DFT results

When VRuF$_6$ [R-3] is calculated with DFT-PBEsol, the DOS near E$_F$ (about ±0.2 eV) is 0.600 states/eV per atom, the spin polarisation in the vicinity of the Fermi level is 99.98 %, the shear modulus (VRH average) is 34.12 GPa, the E$_{VRH}$ is 77.90 GPa, the second-order elastic constant C$_{11}$ is 74.30 GPa and the second-order elastic constant C$_{12}$ is -9.64 GPa.